[r²SCAN] CaCoRuAs2 (space group No. 119): permittivity at 633 nm (ε1) = -0.49, permittivity at 633 nm (ε2) = 20
[r²SCAN] CaZnSn (space group P63mc): permittivity at 633 nm (ε1) = 37, permittivity at 633 nm (ε2) = 30
[r²SCAN] Dy2Mo3Si4 (space group No. 14): permittivity at 633 nm (ε1) = 6.8, permittivity at 633 nm (ε2) = 19
[r²SCAN] Sr2AlGe (space group No. 38): permittivity at 633 nm (ε1) = 3.9, permittivity at 633 nm (ε2) = 16
[r²SCAN] Sc6MgTe2 (space group No. 189): permittivity at 633 nm (ε1) = -1.5, permittivity at 633 nm (ε2) = 13
[r²SCAN] W3Fe (space group No. 65): permittivity at 633 nm (ε1) = 1.3, permittivity at 633 nm (ε2) = 27
[r²SCAN] ScHfNb2C4 (space group No. 160): permittivity at 633 nm (ε1) = 5.8, permittivity at 633 nm (ε2) = 16
[r²SCAN] Hf6AuAs2 (space group No. 189): permittivity at 633 nm (ε1) = 0.66, permittivity at 633 nm (ε2) = 24